Calculated properties

## thermal ALD of RuAl on Al/Ru-terminated RuAl(110) from Ru(tmm)(CO)3, then AlH3(N(CH3)3), doses: 10 Pa for 2 s then 100 Pa for 10 s, with 5 s purges, tmm: trimethylenemethane
a mean-field microkinetic model on RPBE//rev-vdW-DF2 (worse than guessing on published processes) results
remark: this model missed its lab check; the model has no sink for the precursor's carbon, so any that stays limits growth; the cycles deposit an excess of the co-reactant's metal, with solid C favoured; the co-reactant alone keeps depositing its own metal
net Al deposition per ALD cycle at 400 °C: 1.1e+07 atoms/nm²
net Ru deposition per ALD cycle at 400 °C: 0.13 atoms/nm²

## thermal ALD of Ni2Al3 on Al-terminated Ni2Al3(10-11) from NiCp(NO), then Al(CH3)3, then H2, doses: 10 Pa for 2 s then 100 Pa for 10 s then 100 Pa for 10 s, with 5 s purges
a mean-field microkinetic model on optB88-vdW//rev-vdW-DF2 (worse than guessing on published processes) results
remark: this model missed its lab check; growth from the precursor alone may be false; the model has no sink for the precursor's carbon, so any that stays limits growth; saturation is unsure, as dense layers rebuild the surface; no growth of Ni2Al3, with solid AlN favoured; that may be false, as this functional puts deposition too far uphill; the co-reactant alone keeps depositing its own metal
net Al deposition per ALD cycle at 400 °C: 0.034 atoms/nm²
net Ni deposition per ALD cycle at 400 °C: 0.032 atoms/nm²